{"compound": "Cr8Ru(110) slab", "space_group": "I4/mmm, No. 139", "system": "18.1 Å slab", "method": "HSE12", "work function [eV]": 5.0}
{"compound": "MgZn2Zr(110) slab", "space_group": "P4/mmm, No. 123", "system": "6.5 Å slab", "method": "HSE06", "work function [eV]": 3.7}
{"compound": "La2PdPt3Sn2(11-20) slab", "space_group": "P3m1, No. 156", "system": "6.9 Å slab", "method": "PBEsol", "work function [eV]": 3.7}
{"compound": "Ni3Sc2Y", "system": "film with its surfaces parallel to the (110) planes, t ≈ 9 Å, outermost Sc atoms replaced with Ti", "method": "r2SCAN", "work function [eV]": 3.4}
{"compound": "VSnS4", "space_group": "P2/c", "system": "sheet, 1 layer", "method": "LDA", "work function [eV]": 6.1}
{"compound": "Sc3Se(001) slab", "space_group": "Cmcm, No. 63", "system": "8.5 Å slab", "method": "r2SCAN", "work function [eV]": 3.1}
{"compound": "NbSiTi(10-10) slab", "space_group": "P-62m, No. 189", "system": "11.7 Å slab", "method": "PBEsol", "work function [eV]": 4.2}
{"compound": "Nb2PtS6", "system": "2D slab", "method": "HSE06", "remark": "doubtful", "work function [eV]": 5.8}
{"compound": "BaSr2Zn4(100) slab", "space_group": "Immm, No. 71", "system": "6.6 Å slab", "method": "HSE06", "work function [eV]": 2.9}
{"compound": "AgAuGaSc(110) slab", "space_group": "F-43m, No. 216", "system": "4.6 Å slab", "method": "LDA", "work function [eV]": 4.4}
{"compound": "Ru2Si", "system": "film with its surfaces parallel to the (010) planes, roughly 8 angstroms thick", "method": "HSE06", "work function [eV]": 4.8}
{"compound": "IrCoCuAl", "space_group": "F-43m", "system": "(110) surface, 6.2 Å film", "method": "HSE03", "work function [eV]": 4.8}